## Si substituting for Co at the Σ9 (221)[1-10] symmetric tilt grain boundary in fluorite CoSi2, boundary-plane supercell of 1.27 nm² containing one antisite atom
PBEsol results
remark: not checked against measurements
ΔW_sep per antisite atom (Rice-Wang, negative for embrittlement), antisite atom in its lowest-energy site on either fracture surface: -1.16 eV

## Ru substituting for Al at the coincidence interface of RuAl(110) with Si-terminated 3C-SiC(111), one antisite atom per 1.64 nm², matched at 13:20 surface cells, rotated by 16.1°, SiC strained by 0.8% and -1.3%
r2SCAN results
remark: this method missed its lab check; an idealized interface, with no sites tried inside the SiC; the host has moments that may be an artifact; includes a transfer of charge that parted faces wouldn't have
Rice–Wang change in the work of separation per antisite atom on the SiC fracture surface (negative if embrittling): 2.32 eV
change in the work of separation per unit area, antisite atom on the SiC fracture surface: 0.23 J m-2

## Cu substituting for Al at the metastable form of the Σ5 (310)[001] symmetric tilt grain boundary in θ-CuAl2, one antisite atom per 0.91 nm²
RPBE results
remark: not checked against measurements
embrittling potency per antisite atom in the Rice-Wang model, in the sign convention negative = embrittler and positive = cohesion enhancer, antisite atom not moved from its as-cleaved site: 0.26 eV

## Ru substituting for Al at the Σ7 (321)[-111] symmetric tilt grain boundary in CsCl-type RuAl, one antisite atom per 1.00 nm²
PBEsol results
remark: not checked against measurements
embrittling potency per antisite atom in the Rice-Wang model, in the sign convention negative = embrittler and positive = cohesion enhancer, antisite atom not moved from its as-cleaved site: 0.56 eV

## Si_W substitutional defect at the (103) symmetric [010]-tilt grain boundary in C11b WSi2, boundary-plane supercell of 1.00 nm² containing one antisite atom
RPBE results
remark: not checked against measurements
ΔW_sep per antisite atom (Rice-Wang, negative for embrittlement), antisite atom in its lowest-energy site on either fracture surface: -3.08 eV

## Ni substitution for Si at the (111) TB in MnP-type NiSi, boundary-plane supercell of 1.14 nm² containing one antisite atom
PBEsol results
remark: not checked against measurements; a lower, rearranged form isn't counted; the cut leaves faces that lie above the crystal's plain ones
ΔW_sep per antisite atom (Rice-Wang, negative for embrittlement), antisite atom in its lowest-energy site on either fracture surface: 0.65 eV

## Si substituting for Co at the coincidence interface of B20 CoSi(001) with Ti(0001), one antisite per 1.15 nm² of interface, 6:15 surface-cell match, rotation angle 0°, Ti under 3.4% and -0.5% in-plane strain
PBEsol results
remark: the same calculation in r2SCAN missed its lab check; an idealized interface, with no sites tried inside the Ti; the partner has distorted; a lower, rearranged form isn't counted; the interface was relaxed in a higher electronic state; the conductor would break within itself first
Rice–Wang ΔW_sep per antisite atom, antisite on the Ti fracture surface, negative means embrittling: -0.67 eV

## Si substituting for Co at the coincidence interface of Si-terminated CoSi2(111) with bcc Ta(110), one antisite atom per 1.22 nm², matched at 5:8 surface cells, rotated by 24.7°, Ta strained by 0.5% and -1.5%
r2SCAN results
remark: this method missed its lab check; an idealized interface, with no sites tried inside the Ta; the conductor would break within itself first
Rice–Wang ΔW_sep per antisite atom, antisite on the Ta fracture surface, negative means embrittling: -1.03 eV
change in the work of separation per area (antisite atom on the Ta fracture surface): -0.13 J/m²

## Rh substituting for Al at the Σ3 (111)[1-10] symmetric tilt grain boundary in RhAl with the CsCl structure, boundary-plane supercell of 0.61 nm² containing one antisite atom
RPBE results
remark: not checked against measurements; the fracture surfaces are metastable
ΔW_sep per antisite atom (Rice-Wang, negative for embrittlement), antisite atom in its lowest-energy site on either fracture surface: -0.60 eV

## Ni substituting for Si at the coincidence interface of Si-terminated NiSi2(111) with Ti-terminated TiN(111), antisite coverage of 1 per 0.88 nm², lattice matching 7:12 (surface cells), θ = 10.9°, ε(TiN) = -2.8%, -2.8%
RPBE results
remark: the same calculation in r2SCAN missed its lab check; an idealized interface, with no sites tried inside the TiN; the conductor would break within itself first
Rice–Wang change in the work of separation per antisite atom on the NiSi2 fracture surface (negative if embrittling): 0.02 eV

## Si substituting for Mo at the coincidence interface of tetragonal MoSi2(110) with N-terminated WC-type TaN(0001), one antisite atom per 0.71 nm², matched at 4:9 surface cells, rotated by 0.1°, TaN strained by 2.8% and 2.5%
PBEsol results
remark: the same calculation in r2SCAN missed its lab check; an idealized interface, with no sites tried inside the TaN; the fracture surfaces are metastable
Rice–Wang change in the work of separation per antisite atom on the TaN fracture surface (negative if embrittling): -2.60 eV

## Si substituting for Ni at the coincidence interface of Pnma NiSi(010) with Ta-terminated WC-type TaN(0001), antisite coverage of 1 per 1.42 nm², lattice matching 5:19 (surface cells), θ = 7.4°, ε(TaN) = 3.5%, -3%
r2SCAN results
remark: this method missed its lab check; an idealized interface, with no sites tried inside the TaN; a lower, rearranged form on a fracture surface isn't counted; the host has moments that may be an artifact; the conductor would break within itself first
Rice–Wang change in the work of separation per antisite atom on the NiSi fracture surface (negative if embrittling): -0.43 eV
change in the work of separation per unit area, antisite atom on the NiSi fracture surface: -0.05 J m-2